{"formula": "Bi2Ir2O7", "sg": "Fd-3m", "xc": "PBEsol", "formation enthalpy [eV per atom]": -1.1}
{"formula": "Ag3Al5", "sg": "Cm", "xc": "PET-MAD-S 1.6 (machine-learned potential)", "formation enthalpy [eV per atom]": 0.0}
{"formula": "AsIn3NSb", "sg": "Cm", "case": "Cm-ordered, unlike-pair fraction 67%", "xc": "PBEsol", "formation enthalpy [eV per atom]": 0.1}
{"formula": "Ru6SbSi", "sg": "P4/mmm", "xc": "r2SCAN", "remark": "doubtful: it relaxed to a cell whose proportions differ from the given one's by over 8%", "formation enthalpy [eV per atom]": 0.1}
{"formula": "GeIn3Mg4", "sg": "P4/mmm", "xc": "PBEsol", "formation enthalpy [eV per atom]": -0.1}
{"formula": "BaAg2GeS4", "sg": "I222", "xc": "HSE06", "formation enthalpy [eV per atom]": -0.9}
{"formula": "PdSi", "sg": "Pm-3m", "observed": "PdSi (Pnma): formation enthalpy -57.7 kJ/mol, or -0.299 eV/atom (298 K)", "xc": "PBEsol", "formation enthalpy [eV per atom]": -0.4}
{"formula": "N2PdV", "sg": "I-42d", "xc": "PET-OMat-S (machine-learned potential)", "formation enthalpy [eV per atom]": -0.3}
{"formula": "Cr3Ge2V3", "sg": "Pmm2", "xc": "LDA", "remark": "doubtful: it includes the strain energy of another functional's geometry", "formation enthalpy [eV per atom]": -0.3}
{"formula": "Ag2ZnSiS2Te2", "sg": "C2", "xc": "PBEsol", "formation enthalpy [eV per atom]": -0.3}
{"formula": "Mn8NbRu3", "sg": "P3m1", "xc": "PBEsol", "formation enthalpy [eV per atom]": -0.1}
{"formula": "Pd2Ta5", "sg": "I4/mmm", "xc": "PET-MAD-S 1.6 (machine-learned potential)", "formation enthalpy [eV per atom]": -0.2}